DFT results

gas-phase reaction Ga(C2H5)2I + HI → Ga(C2H5)I2 + C2H6 by transition-state theory with Eckart tunneling on r2SCAN-D4//ωB97X-D3(BJ) (remark: the same calculation in ωB97M-V missed its lab check on rates) => log10(k∞/cm³ molecule⁻¹ s⁻¹) at 100 °C -15.2, log10(k∞/cm³ molecule⁻¹ s⁻¹) at 200 °C -14.8, log10(k∞/cm³ molecule⁻¹ s⁻¹) at 300 °C -14.6, log10(k∞/cm³ molecule⁻¹ s⁻¹) at 400 °C -14.4
Si(100)-2×1 fully terminated by H–Si–Si–H dimers, reaction Si-H* + Cu(hfac)(vtms) → Si-Cu(vtms)* + Hhfac (ligand exchange on a hydrogen-ended surface; vtms = vinyltrimethylsilane), 1.18 nm² cell by transition-state theory on HSE06-D3(BJ)//r2SCAN+rVV10 with a ωB97M-V cluster correction (remark: not checked against measurements; crowded by its periodic images; the products lie above the transition state) => log10 k for the surface reaction of the adsorbed reactant (k in s⁻¹, 100 °C) -1.9, log10 k for the surface reaction of the adsorbed reactant (k in s⁻¹, 200 °C) 1.3, log10 k for the surface reaction of the adsorbed reactant (k in s⁻¹, 300 °C) 3.4, log10 k for the surface reaction of the adsorbed reactant (k in s⁻¹, 400 °C) 4.9
gas-phase dissociative ionization e⁻ + CoCp(CO)(SMe2) → CoCp(CO)⁺ + Me2S + 2 e⁻ by r2SCAN-D4//ωB97X-D3(BJ) (remark: not checked against measurements; the double hybrid and the other functionals disagree; a ground state's spin is unsure) => reaction threshold energy from thermochemistry at 0 K 8.70 eV
the reaction (CH3)2NNH2* → N(CH3)2* + NH2* on Rh(111) precovered with 2.5 Me-amd per nm², 1.57 nm² cell, Me-amd: N,N'-dimethylacetamidinate by optB88-vdW//rev-vdW-DF2 (remark: the same calculation in rev-vdW-DF2 missed its lab check on clean surfaces' barriers; the clean surface's cell may differ in width) => transition-state destabilisation relative to the clean surface, both energies referenced to the gas (positive = less stable) 0.61 eV